{"formula": "OH-terminated α-cristobalite SiO₂(101) bearing 4.9 single Si–OH groups per square nanometer", "case": "Mo atom (in C8H19MoN2S; bonded to 2 N and S, and to O of the surface) of the adsorbed product of the step O-Mo(NtBu)2(NMe2)* + H2S → O-Mo(NtBu)2(SH)* + HNMe2 (earlier: Mo(NtBu)2(NMe2)2 binds at O-H and loses NMe2 as HNMe2), areal coverage of 0.61 per square nanometer", "xc": "r2SCAN ΔSCF on r2SCAN+rVV10 geometries", "remark": "not checked against measurements; the product may have lower forms; less sure for a transition metal in a compound", "core-level Mo 3d5/2 binding-energy shift (relative to Mo bonded to 4 N in gaseous Mo(NtBu)2(NMe2)2) [eV]": 1.08, "initial-state part of the Mo 3d5/2 shift (relative to Mo bonded to 4 N in gaseous Mo(NtBu)2(NMe2)2) [eV]": 1.48, "final-state (screening) part of the Mo 3d5/2 shift (relative to Mo bonded to 4 N in gaseous Mo(NtBu)2(NMe2)2) [eV]": -0.40}
{"formula": "hexagonal La2O3", "sg": "P-3m1", "case": "Al on La's site next to interstitial H, charge 0, spin 1/2, about C1 symmetry, nucleus: La with 7 O at 2.33 to 2.76 Å, 6.75 Å from the atom with the most spin", "xc": "HSE", "remark": "this charge is never the stable one; the cell is far too small for this state; the isotropic part lacks core polarization", "A_iso(¹³⁹La) [MHz]": 21.2, "lanthanum-139 axial hyperfine parameter b (with A∥ = a + 2b) [MHz]": -0.37}
{"formula": "zinc blende boron nitride", "case": "titanium dopant on a boron site (Ti_B), charge 0, spin 1/2, about D2d symmetry, nucleus: Ti with 4 N at 1.85 Å, part of the defect and with the most spin", "xc": "PBEsol on HSE06 geometries", "remark": "not checked against measurements", "C_Q(⁴⁷Ti) [MHz]": 37.6}
{"formula": "w-Al₀.₆₇Sc₀.₃₃N with 4.17% of the anion sites occupied by C and 4.17% by O", "case": "σ = 0, single SQS configuration, Al₃₂Sc₁₆C₂N₄₄O₂", "xc": "HSE06 on r2SCAN+rVV10 geometries", "remark": "this method missed its lab check", "calculated band gap (counting any defect levels) [eV]": 3.67}
{"formula": "single Re atom on suspended single-layer 1H-MoTe₂ with one V_Te in the top face", "case": "relaxed adsorption geometry, approach from above, periodic sheet of 62 atoms", "xc": "HSE06+rVV10 on r2SCAN+rVV10 geometries", "energy of the highest occupied state referenced to the atom-side vacuum level [eV]": -5.17, "LUMO level, with the atom-side vacuum level as zero [eV]": -4.30}
{"formula": "amorphous Ga-Zn oxide (Ga:Zn = 1:1)", "case": "O atom (bonded to 2 Ga and 1 Zn; 3.28 Å from the defect) at an O vacancy holding one H (charge +1; as H on metal; the missing O was bonded to 1 Ga and 3 Zn; nearest metals Zn at 1.7 Å, Zn at 2.0 Å, Ga at 2.1 Å, Zn at 2.9 Å and Ga at 3.4 Å)", "xc": "r²SCAN", "remark": "not checked against measurements; a learned potential made the glass; without the cell's charged background, about 0.2 eV higher per unit of positive charge; with the core hole its sign may differ", "initial-state O 1s binding energy relative to the average for oxygen in the defect-free film [eV]": -0.20, "initial-state O 1s core-level binding energy shift relative to the same atom in the defect-free structure [eV]": 0.17}
{"formula": "Si(110) covered with hydrogen except at the reacting site", "case": "those unreacted Si-H bonds that were held in place (8 per cell) around the step SiH2Cl2(g) → SiH2Cl* + Cl* (at two bonded surface atoms (bare Si and bare Si)), simulation cell of 1.3 nm²", "xc": "finite-field PBEsol", "remark": "not checked against measurements; each bond is taken as a local mode", "total IR absorption intensity of these bonds' stretches in the step's initial state (E-field along the surface normal) [km/mol]": 59}
{"formula": "GaF3(01-12) at its sixfold site", "case": "reaction Ga(HCOO)3* → Ga vacancy + Ga(HCOO)3(g) at a top Ga atom (originally bonded to 6 F), 2.01 nm² cell", "xc": "RPBE//r2SCAN+rVV10", "remark": "not checked against measurements; a state may be metastable", "desorption energy of the volatile etch product [eV]": 1.45}
{"formula": "hydroxylated wurtzite ZnO(10-10) with 3.0 terminal OH, 3.0 bridging OH and 3.0 H₂O per nm²", "case": "Mo atom (in ClMoO2; bonded to 2 O and Cl, and to O of the surface) of reacted MoO2Cl2 (split into ClHMoO3 (with OH from the slab, with no bond to the surface) and Cl (on Zn)), areal coverage of 0.75 per square nanometer", "xc": "r2SCAN ΔSCF on r2SCAN+rVV10 geometries", "remark": "its lab check passed, but had no case like this; its calibration, in a metal, may not carry over; other products may be lower; less sure, as electrons probably drifted into a level that the hole pulls down; functionals disagree widely; less sure for a transition metal in a compound", "Mo 3d5/2 BE (vs. E_vac of the adsorbate-free surface, one-point calibration to experiment) [eV]": 237.23}
{"formula": "amorphous In-Ga-Zn-O (In:Ga:Zn = 3:1:1)", "case": "In atom (bonded to 5 O; 3.88 Å from the defect) at interstitial H (charge -1; as a hydroxyl; nearest metals Ga at 2.4 Å, In at 2.5 Å, In at 2.6 Å, Ga at 2.9 Å and In at 3.1 Å)", "xc": "HSE06 on r2SCAN geometries", "remark": "such values missed their lab check, which had only other elements; a learned potential made the glass; it may ionize in a larger cell; metals trap two of the electrons, and in HSE06 such forms are almost never as stable as charge +1; includes a lasting rearrangement of the glass", "¹¹⁵In nuclear quadrupole coupling constant (C_Q) [MHz]": 135}
{"formula": "reaction Sc(MeCp)3(g) + 1/3 Si3H8(g) → ScSi(s) + 3 cyclo[C(CH2)CHCHCHCH](g) + 17/6 H2(g)", "xc": "rev-vdW-DF2", "remark": "this method missed its lab check, putting depositions too far uphill", "ZPE-uncorrected reaction energy (electronic energies only) [eV]": 5.33, "Gibbs free energy change at 200 °C for gaseous reactants and products each at 1 bar [eV]": 1.91, "Gibbs free energy change at 300 °C for gaseous reactants and products each at 1 bar [eV]": 1.31, "Gibbs free energy change at 400 °C for gaseous reactants and products each at 1 bar [eV]": 0.71}
{"formula": "diamond-cubic germanium", "sg": "Fd-3m", "case": "interstitial chromium atom (Crᵢ), at the measured lattice, charge +1, spin 5/2, about Td symmetry, nucleus: Ge with 4 Ge at 2.43 to 2.51 Å and 1 Cr at 2.58 Å, 2.58 Å from the atom with the most spin, mean of 4 alike", "xc": "HSE", "remark": "the isotropic part lacks core polarization", "principal HFCC A(⁷³Ge), smallest in magnitude [MHz]": 2.84, "⁷³Ge hyperfine principal value A_2 (ordered by magnitude) [MHz]": 2.84, "largest-magnitude principal value of the ⁷³Ge hyperfine tensor [MHz]": 3.79}
{"formula": "step H₂O* + I* -> HI* + OH* over Ni/Si-terminated NiSi(010), axes b < a < c", "xc": "rev-vdW-DF2", "remark": "this method missed its lab check", "activation energy relative to the separately adsorbed reactants [eV]": 0.88}
{"formula": "monoclinic HfO2", "sg": "P21/c", "case": "C on O's site next to Y on Hf's site, charge 0, spin 1/2, on the O site with 3 Hf at a mean 2.08 Å, about C1 symmetry, nucleus: O with 3 Hf at 2.04 to 2.13 Å, 2.71 Å from the atom with the most spin", "xc": "r2SCAN on HSE06 geometries", "remark": "the sign means little, as η is near 1", "eQV_zz/h at the ¹⁷O nucleus [MHz]": -0.61}
{"formula": "Nb4N3", "sg": "I4/mmm", "case": "Os on N's site, the lowest of the inequivalent sites", "xc": "RPBE on r2SCAN geometries", "remark": "not checked against measurements", "dissolution energy of Os with bulk Os and N₂ as reference states [eV]": 7.33}
{"formula": "wurtzite gallium nitride", "case": "sulfur–iron defect pair (S_N–Fe_Ga), charge 0, Cs symmetry, local vibrational mode: the highest of 3, mainly a stretch of Ga-S, in a phonon gap", "xc": "r²SCAN", "remark": "its lab check passed, but had no case like this", "harmonic frequency ω [cm^-1]": 417, "harmonic vibrational wavenumber after ³²S → ³⁴S isotopic substitution at the S atom of the defect [cm^-1]": 408}
{"formula": "GaP", "sg": "F-43m", "case": "recoiling P atom, bonded to 4 Ga, 144-atom cell at 0 K, kicked along [1 0.08 0.09], 55° from pointing at a bonded neighbour, on a line that passes 1.4 Å from the Ga atom 4.3 Å ahead", "xc": "r2SCAN molecular dynamics", "remark": "not checked against measurements", "TDE for any surviving defect [eV]": 15.0, "displacement threshold energy E_d for creating a Frenkel pair of any atom [eV]": 15.0}
{"formula": "divanadium nitride (V₂N)", "sg": "P-31m", "case": "interstitial germanium diffusion", "xc": "r²SCAN", "remark": "not checked against measurements", "migration energy in the (001) plane [eV]": 2.08, "migration barrier in all three dimensions [eV]": 2.88, "formation energy of the highest transition state for Ge migration, referenced to bulk Ge [eV]": 6.95}
{"formula": "substitutional In on an Hf site near the amorphous HfO₂/amorphous InGa₃Zn₂O₈ interface", "case": "depth 0.4 Å in a-HfO₂ from interface 1, CN(O) = 6, E_F at the a-InGa₃Zn₂O₈ VBM, chemical potentials from tetragonal In and hcp Hf", "xc": "HSE", "remark": "one site in one model; a hybrid's energy for a metal is a doubtful reference; not checked against measurements", "defect formation energy in charge state 0 [eV]": 7.73, "defect formation energy in charge state -1 [eV]": 9.05}
{"formula": "amorphous In-Ga-Zn oxide (In:Ga:Zn = 3:2:1)", "case": "O atom (bonded to 3 In and 1 Zn; 3.17 Å from the defect) at interstitial H (charge +1; as a hydroxyl; nearest metals Ga at 2.4 Å, Zn at 2.4 Å, Zn at 2.6 Å, In at 2.6 Å and In at 2.7 Å)", "xc": "HSE06 on r2SCAN geometries", "remark": "such values missed their lab check; a learned potential made the glass", "¹⁷O quadrupolar coupling constant C_Q [MHz]": -3.45}
{"formula": "carbon (C)", "sg": "Fd-3m", "case": "tin–oxygen defect pair (Sn_C–O_C), charge -1, spin 1/2, about C1 symmetry, nucleus: C with 1 O at 1.30 Å and 3 C at 1.50 to 1.55 Å, 3.06 Å from the atom with the most spin", "xc": "PBEsol on HSE06 geometries", "A_iso(¹³C) [MHz]": 24.8, "¹³C anisotropic hyperfine parameter b (A∥ = a + 2b) [MHz]": 4.61, "spin density integrated over the atom's Voronoi cell [electrons]": 0.032}
{"formula": "molybdenum monocarbide (MoC)", "sg": "P-6m2", "case": "(10-10)-oriented surface, WC prototype, asymmetric 17.7 Å slab optimized with 1×1 periodicity, cut across a 1.68 Å interplanar gap to end in C on one side and Mo on the other, top C site on the C side", "xc": "r²SCAN", "atomic displacement along the outward surface normal from the bulk-truncated position [Å]": -0.24, "displacement parallel to the surface from the ideal bulk site [Å]": 0.00, "Bader effective charge Q [e]": -1.08, "nearest C–Mo separation [Å]": 2.11}
{"formula": "Ga-Zn-O in the amorphous phase (Ga:Zn at. ratio 2:1)", "case": "O atom (neighbours Ga at 1.81 Å (which has 4 O), Ga at 1.81 Å (4 O); 2.63 Å from the defect) at an O vacancy with one H 3.4 Å away (charge +1; as H on metal; the missing O was bonded to 2 Ga and 1 Zn; the metals nearest to the vacant site are Ga at 1.7 Å, Ga at 2.0 Å, Zn at 2.1 Å, Ga at 3.3 Å and Zn at 3.4 Å)", "xc": "r²SCAN", "remark": "such values missed their lab check; a learned potential made the glass; the sign means little, as η is near 1", "¹⁷O quadrupolar coupling constant C_Q [MHz]": -5.00, "quadrupolar asymmetry parameter η_Q": 0.93}
{"formula": "Sc-substituted perovskite BaTiO₃ (1 Sc_Ti + 1 H_i per 8 f.u.)", "case": "most favorable arrangement found, P1 symmetry, no external stress", "xc": "HSE06 on r2SCAN+rVV10 geometries", "remark": "not checked against measurements", "calculated band gap [eV]": 3.82}
{"formula": "HZO (HfZrO₄)", "sg": "Pc", "case": "vacancy–magnesium defect pair (V_O–Mg_Hf), O position, neighbour shell 2 Hf + 1 Zr averaging 2.11 Å, spin moment 0 μB at q = +2, 1 μB at q = +1", "xc": "HSE", "remark": "one charge is never the lowest (negative U); one vibration describes it poorly; the host also self-traps holes; from an extrapolated curve; such barriers missed their lab check, and real ones can be far lower", "ΔE_b for h⁺ capture (Marcus), initial charge state +1 [eV]": 0.36}
{"formula": "In-Zn-O in the amorphous phase (In:Zn at. ratio 1:3)", "case": "O atom (bonded to 2 In and 2 Zn; to 3 In and 1 Zn without the defect; 3.40 Å from the defect) at an O vacancy (charge +2; the missing O was bonded to 2 In and 2 Zn; nearest metals Zn at 2.1 Å, Zn at 2.5 Å, In at 2.5 Å, Zn at 2.9 Å and In at 2.9 Å)", "xc": "HSE06 on r2SCAN geometries", "remark": "such values missed their lab check; a learned potential made the glass; includes a lasting rearrangement of the glass", "¹⁷O quadrupolar coupling constant C_Q [MHz]": 2.84}
{"formula": "Ge dangling bond back-bonded to three Ge atoms near the HfO₂/Ge(001) interface", "case": "0.7 Å into the Ge from interface 2, the lower (001) face of Ge against HfO2, total charge 0, reaction: among the atoms of Ge• + HCl, a step that breaks Ge-Ge, Hf-O and O-H and forms Ge-H and Hf-Cl", "xc": "RPBE", "remark": "one path at one site in one model; a more direct path may be much lower; the start was held apart, and is no minimum; more than one step, with one saddle converged; not checked against measurements", "E_a (forward) [eV]": 2.00}
{"formula": "PdCu", "sg": "Pm-3m", "case": "stretched along [100], otherwise unconstrained", "xc": "r²SCAN", "remark": "past the first instability in r2SCAN", "length of the most stretched Cu–Cu bond at 3.1% tensile strain [Å]": 3.073, "length of the most stretched Cu–Cu bond at 3.8% tensile strain [Å]": 3.092, "length of the most stretched Cu–Cu bond at 4.4% tensile strain [Å]": 3.110, "length of the most stretched Cu–Cu bond at 5% tensile strain [Å]": 3.129, "length of the most stretched Cu–Cu bond at 5.6% tensile strain [Å]": 3.148, "length of the most stretched Cu–Cu bond at 6.2% tensile strain [Å]": 3.166}
{"formula": "amorphous In-Ga-Zn-O (In:Ga:Zn = 1:3:6)", "case": "Ga atom (bonded to 4 O; 3.02 Å from the defect) at an O vacancy holding one H (charge -1; as H on metal; the missing O was bonded to 1 Ga and 3 Zn; nearest metals Zn at 1.5 Å, Ga at 1.7 Å, Zn at 2.0 Å, Zn at 2.3 Å and Ga at 3.4 Å)", "xc": "HSE06 on r2SCAN geometries", "remark": "such values missed their lab check; a learned potential made the glass; metals trap two of the electrons, and in HSE06 such forms are almost never as stable as charge +1", "⁷¹Ga QCC (C_Q) [MHz]": 13.5}
{"formula": "Si₃H₈(ads) → SiH₃SiH₂SiH₂(ads) + H(ads) on Mo₃Si(110) (Si termination, I precoverage 5.9 nm⁻²)", "case": "A = 1.35 nm²", "xc": "harmonic transition-state theory on RPBE//rev-vdW-DF2", "remark": "the barrier may be far too high, as the top wasn't joined to the reactant; getting through the layer probably has a higher barrier; no saddle, as the path falls straight to the products", "lg(k_rev/s⁻¹) at 300 °C, site-normalised, unit coverages": 10.3, "log10 of the reactive sticking probability at 300 °C, assuming no blocking by the layer": -21.4}
{"formula": "In-Zn-O in the amorphous phase (In:Zn at. ratio 5:1)", "case": "In atom (bonded to 5 O; 3.94 Å from the defect) at an O vacancy (charge +2; the missing O was bonded to 4 In; nearest metals In at 2.1 Å, In at 2.4 Å, In at 2.6 Å, In at 3.1 Å and In at 3.1 Å)", "xc": "HSE06 on r2SCAN geometries", "remark": "such values missed their lab check, which had only other elements; a learned potential made the glass", "¹¹⁵In nuclear quadrupole coupling constant (C_Q) [MHz]": -209}
{"formula": "Si nitride Si-N scission by H₃PO₄ (SiF₃-NHSiH₃ cluster, aqueous phase)", "case": "6 added explicit waters, c(etchant) = 1 mol/L, along the associative path", "xc": "ωB97M-V/SMD//B3LYP-D4", "remark": "this method missed its lab check", "relative Gibbs energy of the pre-reactive complex (25 °C, separated reactants as zero) [kJ/mol]": 32.2, "free energy of the Si–O bond-forming transition state TS1 relative to the isolated reactants at 25 °C [kJ/mol]": 34.9, "ΔG of the first intermediate (adduct) vs. separated reactants at 25 °C [kJ/mol]": 13.4, "ΔG of TS2 vs. separated reactants (H transfer, 25 °C) [kJ/mol]": 24.4, "ΔG of the second intermediate vs. separated reactants (adduct, 25 °C) [kJ/mol]": 0.9, "Gibbs energy of the third activated complex (Si-O bond forming) minus the summed Gibbs energies of the individual reactants at 25 °C [kJ/mol]": 12.9}